Calculated properties

Task: estimate the r²SCAN+rVV10 result for layered hexagonal (held flat) AlN with La on 16.7% of the cation sites (stress-free, one quasi-random Al40La8N48 cell).
Answer: V per cation 23.11 Å^3 and axial ratio c/a 1.305

Task: estimate the r2SCAN meta-GGA result for an O atom (bonded to 2 In and 1 Ga; to 3 In and 1 Ga without the defect; 3.37 Å from the defect) at an O vacancy (charge 0; the missing O was bonded to 2 In, 1 Ga and 1 Zn; nearest metals Zn at 1.8 Å, Ga at 1.9 Å, In at 2.6 Å, In at 2.6 Å and Ga at 3.3 Å) in low-density a-InGaZnO4 (ρ = 4.75 g/cm³) (remark: not checked against measurements; a learned potential made the glass; with the core hole its sign may differ).
Answer: initial-state O 1s binding energy relative to the average for oxygen in the defect-free film -0.19 eV and initial-state contribution to the O 1s binding energy shift, referenced to the same atom with no defect present 0.06 eV

Task: estimate the TASK result for an O vacancy near the interface of amorphous HfO2 on monolayer WS2 (distance to interface 1 = 3.2 Å, in a-HfO2, Hf coordination number 3) (remark: one site in one model; a lower structure may be missing; the same calculation in HSE06 missed its lab check).
Answer: (+2/+1) charge transition level above the VBM of monolayer WS2 1.67 eV

Q: What does r²SCAN+rVV10//rev-vdW-DF2 give for the reaction AlCl2* → AlCl* + Cl* on Al/Ni-terminated NiAl(110) (remark: this method puts whole depositions too far uphill)?
A: The energy change of the surface reaction, each species adsorbed on its own is 0.33 eV.

Q: What does rev-vdW-DF2 give for diffusion of Si toward the bulk at the Al/Sc-terminated Al3Sc(111) surface (silicon coverage 1.1 nm⁻², from the most favorable site on the surface to the most favorable one at most 2.15 Å beneath it) (remark: not checked against measurements; the saddle leads to a state with a displaced host atom)?
A: The overall barrier height excluding zero-point energy is 0.95 eV, the ZPE correction to the activation energy is -0.01 eV and the pre-exp. factor (300 °C) is 5e+12 s⁻¹.

Task: estimate the rev-vdW-DF2//r²SCAN+rVV10 result for the reaction Mo(PhEt)2 → Mo(PhEt)* + PhEt* (Mo(PhEt)2 = bis(ethylbenzene)molybdenum) at a full inhibitor layer of bis(dimethylamino)dimethylsilane (bound by SiMe2(NMe2)2 → SiC6H17N2* + ½ H2; 2.0 per nm²) on bare Mo(110) slab (1.54 nm² supercell) (remark: not checked against measurements; a higher saddle may lie on the way; a structure isn't fully relaxed; from a constrained structure, not a true saddle; the inhibitors move aside, over an unknown barrier).
Answer: TS energy relative to separated reactants 3.23 eV and ΔE_TS = E_TS(with inhibitor) − E_TS(without inhibitor), best site on each surface 6.13 eV

Task: estimate the HSE06 hybrid DFT result for a dangling bond of N3≡Ga• type near the GaN(0001)/Al2SiO5 interface (at a depth of 0.8 Å in GaN, measured from interface 1 between its Ga face (0001) and Al2SiO5) (remark: one site in one model).
Answer: net spin polarization N↑ − N↓ in charge state 0 1 Bohr magnetons, closest-neighbor bond length of the Ga atom, to N, charge state 0 1.982 Å, q_IAO(Ga), charge state 0 0.60 e and largest local magnetic moment by Hirshfeld analysis, on Ga, charge state 0 0.47 Bohr magnetons

Q: What does HSE06-D3(BJ)//r²SCAN+rVV10 give for the etch step (*Si)SiF3 + HF(g) + H2O(g) → *SiH + H2O(g) + SiF4(g) (HF breaking the last Si-Si back bond, with H2O as the proton's relay; once the site has reacted with 2 HF) on Si0.5Ge0.5(100)-(2×1), with one H on each dimer atom (at the Si that starts bonded to F at 1.58, F at 1.59, F at 1.59 and Si at 2.33 Å, whose 2.33 Å bond breaks, 1.22 nm² cell) (remark: its k-points omit Γ, so the gap may be too wide; one random arrangement of the alloy)?
A: The computed E_g of the thin slab before reaction, surface states included is 2.21 eV, the slab valence band maximum (VBM) including surface states, relative to vacuum, before reaction is -5.58 eV and the energy of the lowest unoccupied state of the initial slab, referenced to vacuum is -3.37 eV.

Q: What does r²SCAN+rVV10 give for the reaction [C2H2N3]H* + Hf(NMe2)4 → [C2H2N3]Hf(NMe2)3* + HNMe2 (Hf(NMe2)4 = tetrakis(dimethylamido)hafnium) at a full inhibitor layer of 1,2,4-triazole (bound by triazole → C2H3N3*; 3.8 per nm²) on bare Ru(0001) slab (1.57 nm² supercell)?
A: The QTAIM charge of the reacting H atom at the transition state is 0.48 e and the QTAIM charge of the reacting Hf atom at the transition state is 2.48 e.

Task: estimate the r2SCAN meta-GGA result for a Ga atom (bonded to 4 O; 3.73 Å from the defect) at interstitial H (charge -1; as a hydroxyl; nearest metals Ga at 2.2 Å, Ga at 2.4 Å, Zn at 2.4 Å, Zn at 2.6 Å and Zn at 2.7 Å) in amorphous GaZnO_x (Ga/Zn = 1/1) (remark: not checked against measurements; a learned potential made the glass; metals trap two of the electrons, and in HSE06 such forms are almost never as stable as charge +1; includes a lasting rearrangement of the glass; without the cell's charged background, about 0.2 eV higher per unit of positive charge; with the core hole its sign may differ).
Answer: initial-state Ga 1s binding energy relative to the average for gallium in the defect-free film 0.54 eV and initial-state contribution to the Ga 1s binding energy shift, referenced to the same atom with no defect present -0.03 eV

Task: estimate the PBEsol ΔSCF on HSE06 geometries result for an O atom (bonded to 1 B at 1.37 Å and 1 Si at 1.68 Å with an angle of 150°; bonded to the added B; 0.7 Å into the amorphous Si4O5N2 from the interface) at a Si dangling bond (backed by two N and one O) with B in place of the Si (charge 0; 1.6 Å into the amorphous Si4O5N2 from the interface) in a stack of Si(001)–Si4O5N2 interface (remark: atoms' shifts narrowly missed their lab check; one small model of the interface).
Answer: ΔBE(O 1s) vs. the interior mean of defect-free amorphous Si4O5N2 -0.55 eV, initial-state O 1s CLS vs. the mean line of the defect-free a-Si4O5N2 interior 0.35 eV and O 1s binding energy shift arising from final-state effects, relative to the average line inside the amorphous Si4O5N2 in the absence of the defect -0.90 eV

Task: estimate the transition-state theory with Eckart tunneling on PBE0-D3(BJ)//ωB97X-D3(BJ) result for the gas-phase reaction CH3CH2SH + cyclo[OSiH2OSiH2OSiH2OSiH2] → CH3CH2SSiH2OSiH2OSiH2OSiH2OH (second reactant: a molecular model of a siloxane ring of four Si; surface modeled: silica) (remark: not checked against measurements).
Answer: common logarithm of the high-pressure limiting rate coefficient in cm³ molecule⁻¹ s⁻¹ at 100 °C -31.8, common logarithm of the high-pressure limiting rate coefficient in cm³ molecule⁻¹ s⁻¹ at 200 °C -28.4, common logarithm of the high-pressure limiting rate coefficient in cm³ molecule⁻¹ s⁻¹ at 300 °C -26.1 and common logarithm of the high-pressure limiting rate coefficient in cm³ molecule⁻¹ s⁻¹ at 400 °C -24.5

Q: What does ωB97M-V/SMD//B3LYP-D4 give for Si–Si backbond rupture by HF2⁻ in an aqueous medium at a Si(100) site modeled as SiF2-Si on an edge of a Si10 cage with H termination (3 additional explicit water molecules, 1 M etchant, associative mechanism) (remark: this method missed its lab check; no saddle was found, so a constrained structure stands in for it)?
A: The ΔE_el(TS2, Si–Si cleavage) vs. separated reactants is -21.8 kJ/mol.

Task: estimate the ωB97M-V//ωB97X-D3(BJ) result for gaseous As(NMe2)⁻ (anion of: (dimethylamido)arsenic).
Answer: ground-state 2S + 1 value 2

Task: estimate the r2SCAN meta-GGA result for Ga impurity at the Σ5 (210)[001] symmetric tilt grain boundary in face-centered cubic Al (solute replacing Al at 2.9 Å from the GB plane, coverage of 1 atom per 0.89 nm²) (remark: this method missed its lab check).
Answer: segregation energy relative to a substitutional site in bulk Al (negative = favorable segregation) -0.02 eV

Q: What does B3LYP-D4/C-PCM give for the first intermediate in the aqueous cleavage of the Si-N bond of Si(OH)2-NH in the ring Si(OH)2NH(SiH2NH) (a cluster model of silicon nitride) by acid hydrolysis with H3O⁺ (3 further explicit waters, etchant at 1 mol/L, associative path; at this point: adduct)?
A: The length of the Si–N bond to the leaving group is 1.725 Å.